Calculated properties

At the ωB97M-V/SMD//B3LYP-D4 level, the cleavage of the Ge–Ge bond in GeH$_2$(GeH$_3$)-GeH$_3$ (Ge cluster model) by F⁻ in aqueous solution (6 further explicit waters, etchant at 1 mol/L, direct path with no adduct) (remark: this method missed its lab check; no saddle was found, so a constrained structure stands in for it; in ωB97M-V/SMD it lies below a neighboring minimum, so is no barrier from that side) shows a ΔG(TS1) vs. separated reactants (Ge-F forms, Ge-Ge breaks, 25 °C) of 126.5 kJ/mol.
According to PBEsol on r2SCAN+rVV10 geometries, perovskite CaTiO3 with 1 La for Ca and 1 K for Ca in 8 formula units (lowest arrangement found, stress-free, space group R3, pseudocubic axes a ≤ b ≤ c) (remark: not checked against measurements) has an average potassium Born charge along a of 1.16 e, a mean potassium dynamical effective charge along the b axis of 1.16 e, an average Born effective charge of K along the c axis of 1.16 e, an average titanium Born charge along a of 6.47 e, a mean titanium dynamical effective charge along the b axis of 6.47 e and an average Born effective charge of Ti along the c axis of 6.47 e.
According to RPBE on rescaled rev-vdW-DF2 geometries, one niobium atom incorporated on the platinum sublattice of PtSi at 1.0 Å below the silicon-terminated (011) face (axes b < a < c) (remark: the same calculation in rev-vdW-DF2 missed its lab check on pure metals) has a formation energy of substitutional Nb on the Pt site (referenced to the elemental solids) of 1.23 eV and an impurity segregation energy, E(this site) − E(same site type 4.0 Å deep) of 0.40 eV.
According to binary-encounter-Bethe (BEB) theory on G0W0 levels//ωB97X-D3(BJ), gaseous BMe2(NEtMe) (name: (ethylmethylamino)dimethylborane) (remark: not checked against measurements) has an electron collisional ionisation rate coefficient in a Maxwellian plasma with kT_e = 2 eV of 3.9e-16 m³/s, an electron collisional ionisation rate coefficient in a Maxwellian plasma with kT_e = 3 eV of 3.4e-15 m³/s, an electron collisional ionisation rate coefficient in a Maxwellian plasma with kT_e = 5 eV of 2.4e-14 m³/s and an electron collisional ionisation rate coefficient in a Maxwellian plasma with kT_e = 10 eV of 1.3e-13 m³/s.
At the HSE06 hybrid DFT level, Li on Zn's site next to W on In's site in InGaZnO4 in P2/m (Ga and Zn ordered in rows, charge 0, spin 1, on the In site with 6 O at a mean 2.19 Å, about C1 symmetry, nucleus: Ga with 5 O at 1.84 to 2.17 Å, 3.59 Å from the atom with the most spin) (remark: sensitive to the k-mesh; rough, as it's sensitive to the k-mesh; the isotropic part lacks core polarization) shows an isotropic hf interaction constant a of ⁶⁹Ga of 14.2 MHz and a ⁶⁹Ga anisotropic hyperfine parameter b (A∥ = a + 2b) of 0.72 MHz.
According to TASK, In-site Al with added F close to the a-HfO$_2$/a-In$_2$O$_3$ interface (6.7 Å into the amorphous In2O3 from interface 1) (remark: one site in one model; the glass itself may hold the carrier; includes a wider rearrangement of the stack; involves a charge at which the stack's own anions bond to each other; the same calculation in HSE06 missed its lab check) has an ε(+2/+1) − E$_{VBM}$, a-In$_2$O$_3$ of 0.63 eV and an ε(+1/-1) − E$_{VBM}$, a-In$_2$O$_3$ of 0.79 eV.
According to PBEsol on HSE06 geometries, Fe substituting for Ge (Fe$_{\mathrm{Ge}}$) in rutile germania (charge +1, spin 3/2, about D2h symmetry, nucleus: Ge with 6 O at 1.87 to 1.97 Å, 3.47 Å from the atom with the most spin, mean of 4 alike) (remark: not a gapped ground state in this method; the isotropic part lacks core polarization) has an isotropic hyperfine coupling A$_{iso}$ of the ⁷³Ge nucleus of 0.33 MHz and a b(⁷³Ge) (hyperfine tensor with A∥ = a + 2b) of -0.05 MHz.
At the r2SCAN meta-GGA level, an extra Ag atom in organosilicate glass (SiCOH) with one methyl group to each Si (Fermi level at mid-gap) (remark: not checked against measurements; the glass is a bond-switching model) shows an equilibrium charge state of 1 e.
According to RPBE//r2SCAN+rVV10, the ligand transfer F* + SnCl4 → Cl* + SnFCl3, which hands Cl to a top Al atom (originally bonded to 3 O and 3 F) on fluorinated α-Al2O3(0001), with 15.3 F per nm² (1.37 nm² cell) (remark: not checked against measurements; a surface atom is also pulled from its site) has a final-state energy before desorption, relative to the separated reactants of 2.21 eV.
According to r2SCAN meta-GGA, an O vacancy capturing one H in amorphous In-Al-O (In:Al = 2:1) (mean over sites) (remark: a learned potential made the glass; not checked against measurements; the RPA puts such levels lower in energy; some of its traps are shallow in r2SCAN, and may ionise in a larger cell; at some sites another trap is over 1 eV lower) has a transition level ε(1-/1+) measured down from the CBM of -0.83 eV and an E$_{CBM}$ − ε(+1/-1), with any energy-lowering hop made in each charge state of -0.92 eV.
At the HSE06//r2SCAN+rVV10 level, the reaction 1/2 I2(g) → I(surface) on initially bare Si(100), with buckled dimers (p(2×2)), after adsorbing 1.7 I per nm² (1.18 nm² cell) (remark: r2SCAN+rVV10 missed its lab check on metals) shows an average ΔE of reaction over the coverage range from zero to the present coverage of -1.84 eV.
At the RPBE//r2SCAN+rVV10 level, the etch step COF2(g) → COF (on 1 Hf and 1 O) + F (on 2 Hf), with the surface's Hf-O formed, and Hf-O parted (COF2 breaking its C-F bond) on clean m-HfO$_2$(001) (1.06 nm² cell) (remark: not checked against measurements; the surface is metastable, as it has a lower form) shows a pre-reaction adsorption energy, negative for a bound state of -0.01 eV and an E(product) − E(separated reactants) of -2.20 eV.
According to HSE06 on r2SCAN geometries, a Ga atom (bonded to 4 O at 1.82 to 1.91 Å) in amorphous Ga-Zn-O with Ga:Zn = 2:1 (defect-free, quenched sample 7) (remark: such values missed their lab check; a learned potential made the glass) has a NQCC C_Q for Ga-71 of 20.5 MHz.
According to r2SCAN meta-GGA, a Ga atom (bonded to 5 O; 3.97 Å from the defect) at an O vacancy with one H 2.4 Å away (charge -1; as H on metal; the missing O was bonded to 2 In, 1 Ga and 1 Zn; the metals nearest to the vacant site are In at 1.7 Å, Ga at 1.9 Å, Zn at 2.3 Å, In at 2.6 Å and Zn at 3.4 Å) in amorphous indium gallium zinc oxide with an atomic ratio of In:Ga:Zn = 1:3:6 (remark: such values missed their lab check; a learned potential made the glass; it may ionize in a larger cell; metals trap two of the electrons, and in HSE06 such forms are almost never as stable as charge +1) has a NQCC C_Q for Ga-71 of 23.4 MHz and an EFG tensor asymmetry of 0.80.
At the HISS level, interstitial oxygen near the interfaces of SiO$_2$ with the two polar faces of 4H-SiC (model 3) (0.3 Å into the 4H-SiC from interface 1, the Si face, (0001), of 4H-SiC against SiO2, bonded to 2 Si at charge 0, bonded to 2 Si at charge -2) (remark: one site in one model; the defect moves or rebonds away from this site; its depth differs with its charge; the same calculation in HSE06 missed its lab check) shows an effective correlation energy U (negative for negative-U behavior), charge state -1 of -0.52 eV.
According to DFT (PBEsol), tetragonal (P42/nmc) Hf0.5Zr0.5O2 with Sc on 12.5% of the cation sites and Mo on 6.25% of the cation sites (stress-free, one quasi-random Hf13Zr13Sc4Mo2O64 cell) (remark: not checked against measurements) has a calculated electronic band gap (counting any defect levels) of 2.32 eV.
At the r2SCAN meta-GGA level, a defect pair of P substituting for N and Ge substituting for Ga (P$_{\mathrm{N}}$–Ge$_{\mathrm{Ga}}$) in GaN (gallium nitride) (charge +1, Cs symmetry, local vibrational mode: the highest of 3, mainly a stretch of Ge-P, in a phonon gap) (remark: its lab check passed, but had no case like this) shows a harmonic vibrational frequency of 500 1/cm.
At the HSE06 hybrid DFT level, near-interface O interstitial in the o-HfO$_2$(100)/a-SiO$_2$ stack (0.1 Å into the orthorhombic HfO2 from interface 1, bonded to 1 Hf + 1 O at charge +1, bonded to 1 Hf + 1 Si at charge -2) (remark: one site in one model; this method missed its lab check) shows an isotropic 17O hyperfine splitting constant of the atom bearing the most spin density, in the -1 charge state of -42.9 MHz.
According to r2SCAN meta-GGA, an N atom (bonded to 6 Ti at 2.08 to 2.25 Å; 2.8 Å from the defect's centre; 4.4 Å into the electrode from the electrode's other outer plane) at an N vacancy (4.4 Å into the electrode from the electrode's outer plane) in a stack of (010)-oriented monoclinic HfO$_2$ between two (001)-oriented TiN electrodes with O added at an areal density of 7.5 nm⁻² (remark: one small model of the interface) has a q$_{Bader}$(N) in the ground state of -1.83 e.
According to ωB97M-V//ωB97X-D3(BJ), the gas-phase conversion of MoBr$_4$ to MoBr$_3$Cl via protonolysis by HCl with release of HBr (remark: this method missed its lab check on activation energies; part of the path wasn't followed, so the barrier may be higher) has a Δ‡H at 298 K (triplet PES, referenced to separated reactants) of 57.8 kJ/mol.
According to r2SCAN meta-GGA, interstitial B at the coincidence interface of B20 CoSi(001) with Ta-terminated WC-type TaN(0001) (most stable interstitial site, one solute atom per 1.54 nm², matched at 8:21 surface cells, rotated by 0°, TaN strained by -0.5% and -1.5%) (remark: not checked against measurements; an idealized interface, with no sites tried inside the TaN; r2SCAN probably overstates its magnetism; the host has moments that may be an artifact; the interface was relaxed in a higher electronic state) has a ΔE for moving the solute from an interstitial site in bulk CoSi to the segregation site (negative = downhill) of -2.75 eV.
According to r2SCAN meta-GGA, Sn substituting for Si (Sn$_{\mathrm{Si}}$) in ZrSi$_2$ (zirconium disilicide) in Cmcm (the lowest of the inequivalent sites) (remark: not checked against measurements) has a Sn impurity formation energy, referenced to bulk Sn and bulk Si of 0.54 eV.
At the optB88-vdW//rev-vdW-DF2 level, CH$_3$NHCH$_2$CH$_2$N(CH$_3$)CH$_3$ adsorbed on the Al-terminated Ni$_2$Al$_3$(10-11) surface (remark: the same calculation in rev-vdW-DF2 missed its lab check) shows a surface binding energy of the adsorbate, E$_b$ (negative if bound) of -1.95 eV and a formation energy referenced to gas-phase CH$_4$, NH$_3$ and H$_2$ of 3.01 eV.
According to RPBE, PH$_3$ adsorbed on the clean RuO$_2$(110) surface (coverage 0.85 per nm², intact) (remark: the slab's magnetism is unchecked; at best metastable, as a reacted form is lower in r2SCAN+rVV10) has a shortest interfacial P-Ru bond, adsorbate P to substrate Ru of 2.38 Å.